Task: estimate the HSE06+D3(BJ) result for a neutral S-site vacancy (site 7 of 7) in TaW₃S₇Te (P3m1) (36-atom cell).
Answer: mean density of states in a window of roughly ±0.4 eV centred on E_F 0.071 states/eV per atom

Q: What does DFT-PBEsol give for the WPtCu(100) surface (P4/nmm) (4.1 Å film)?
A: The surface energy per unit area is 2.7 J/m².

Task: estimate the PET-OMat-S (machine-learned potential) result for FeW3 (Fm-3m).
Answer: isotropic aggregate V_P 4.526 km s⁻¹, aggregate shear-wave velocity V_S 2.177 km s⁻¹ and Θ_D (elastic) 296.8 K

Task: estimate the SOGGA result for F substituting for O (5-fold site) in Ba3NiGe2O8 (P-3m1) (1 in 16).
Answer: total spin moment m_s of the cell 3.002 μB and largest local magnetic moment (spin contribution) 1.355 μB

Task: estimate the hybrid DFT (HSE06) result for SrFe₂P₄ (I4/mmm) (remark: doubtful: the average over energy may be far from the value at the Fermi level itself, and can even change the other way).
Answer: mean density of states in a window of roughly ±0.4 eV centred on E_F 0.383 states/eV per atom

Task: estimate the GAM result for Y₄HfN₅ (I4/m).
Answer: volume per atom 14 Å^3/atom

Q: What does MACE-MPA-0 (machine-learned potential) give for TiNbMo2N4 (P-6m2)?
A: The Hill shear modulus is 162.3 GPa, the Hill-averaged Young's modulus is 422.7 GPa, the second-order elastic constant C11 is 573.7 GPa, the second-order elastic constant C12 is 226.2 GPa, the second-order elastic constant C13 is 218.1 GPa and the second-order elastic constant C33 is 752.6 GPa.

Task: estimate the MS0 result for the In₃GaAl₂N₆(100) surface (C2) (5.0 Å film) (remark: doubtful: it includes the strain energy of another functional's geometry).
Answer: surface energy per unit area 1.9 J/m²

Q: What does DFT (r2SCAN) give for a neutral Fe-site vacancy (site 3 of 3) in V₂Fe₃Pt₃ (Pmmm) (32-atom cell) (remark: doubtful)?
A: The mean radial displacement of the defect's first coordination shell (positive outward) is -0.028 angstrom and the maximum host-atom displacement Δr_max is 0.105 angstrom.

Task: estimate the DFT (r2SCAN) result for a neutral Te-site vacancy (site 1 of 3) in ordered ZnSe₀.₅Te₀.₅ (Cm) (36-atom cell, from the pure elements) (remark: doubtful: it includes the strain energy of another functional's geometry).
Answer: defect formation enthalpy ΔH_f 3.1 eV

Task: estimate the r²SCAN+SOC result for the (10-10) surface of ZrTiSn (P-62m) (12.9 Å film).
Answer: mean density of states in a window of roughly ±0.2 eV centred on E_F 0.979 states/eV per atom

Q: What does r²SCAN-L give for ordered FeS₀.₅Te₀.₁₂₅Se₀.₃₇₅ (I4mm)?
A: The calculated energy gap is 0.0 eV.

Q: What does DFT-PBEsol give for BaMgY₂O₅ (Immm)?
A: The m_e* is 0.70 mₑ.

Task: estimate the hybrid DFT (HSE06) result for the Pt₆Ga₈Ge(0001) surface (R3̄) (10.5 Å film).
Answer: calculated energy gap 0.0 eV

Q: What does DFT-PBEsol give for a Si dopant on an As site in ScPd₄As₂ (P4₂/mnm) (1 in 8)?
A: The mean density of states in a window of roughly ±0.4 eV centred on E_F is 0.581 states/eV per atom.

Q: What does PET-OMat-S (machine-learned potential) give for a neutral Al-site vacancy (next to 4 As) in ordered Ga₀.₅Al₀.₅As₀.₅Sb₀.₅ (P4̄m2) (32-atom cell, from the pure elements)?
A: The defect formation enthalpy ΔH_f is 3.2 eV.

Task: estimate the PBEsol+DMFT result for Cu₈Al₁₅NiO₃₂ (R3̄m).
Answer: largest persistent d-electron local moment in the paramagnet 0.978 μB and largest instantaneous d-electron local moment 1.360 μB

Task: estimate the MS-PBEl result for a neutral Mg-site vacancy in Mg₂ZrO₄ (Fd3̄m) (28-atom cell, from the pure elements) (remark: doubtful: it includes the strain energy of another functional's geometry).
Answer: defect formation enthalpy ΔH_f 8.9 eV

Q: What does rVV10 give for a sheet of CdSbO2F (P21/m) (1 layer)?
A: The electron affinity χ is 4.0 eV.

Q: What does BEEF-vdW give for the PrRu₂P₂(100) surface (I4/mmm) (8.1 Å film)?
A: The workfunction is 4.2 eV.

Task: estimate the AM05 result for a P dopant on a Ge site (site 12 of 12) in ordered Sn₀.₀₆₂₅Ge₀.₇₅Si₀.₁₈₇₅ (Pm) (1 in 24) (remark: doubtful: it includes the strain energy of another functional's geometry).
Answer: energy of substitution 0.0 eV

Q: What does HSE06+D3(BJ) give for a neutral Se vacancy (site 8 of 8) in In3Ga5Se8 (P3m1) (64-atom cell)?
A: The calculated widest gap in the density of states around E_F is 0.930 eV and the calculated energy separation between the highest filled and lowest empty states is 0.930 eV.

Task: estimate the DFT-PBEsol result for NpIrSn (P-62m).
Answer: mean density of states in a window of roughly ±0.4 eV centred on E_F 2.125 states/eV per atom, spin polarisation in the vicinity of the Fermi level 82.36 % and largest local magnetic moment (spin contribution) 3.257 μB

Q: What does DFT-PBEsol give for a Ga dopant on an Al site in LaNiAl (P2₁/c) (1 in 8)?
A: The mean density of states in a window of roughly ±0.4 eV centred on E_F is 0.633 states/eV per atom.